DFT results

Compound & Space group & Case & Theory & Incompressibility [GPa] \\
\hline
BeZnTe₂ & Pna2₁ & - & MACE-MPA-0 (machine-learned potential) & 54 \\
PbSn₅Se₆ & C2/m & - & MACE-MPA-0 (machine-learned potential) & 46 \\
LaSc₂ZnN & P4/mmm & - & MACE-MPA-0 (machine-learned potential) & 84 \\
AgHfNbC & P2/m & - & r2SCAN & 149 \\
Sc₅AsBi₄ & Immm & - & PET-OMat-S (machine-learned potential) & 61 \\
WCo2Ni & I-4m2 & - & SevenNet-l3i5 (machine-learned potential) & 272 \\
Co₅PdNi₂ & R3m & - & EAM (force field) & 174 \\
Cu₂AlGaO₄ & R-3m & - & r2SCAN & 182 \\
TiPt₃Li₂ & Cmmm & - & PBEsol & 152 \\
Au₄In₃Sn₂Sb & P3m1 & - & SevenNet-l3i5 (machine-learned potential) & 64 \\
Ba₂PH & P4/nmm & - & PBEsol & 38 \\
Rb2PdNiH6 & P-3m1 & on the lattice of K2PdNiH6 & PBEsol & 39 \\
Zr4Fe2IrRh & P4/mmm & - & PET-OMat-S (machine-learned potential) & 157 \\
Cd₅ZnS₅Te & P3m1 & - & Stillinger-Weber (force field) & 67 \\
LaIr2Ga2 & P4/nmm & - & PBEsol & 148 \\
Lu6Se5 & C2/m & on the lattice of Sc6Se5 & r2SCAN & 116 \\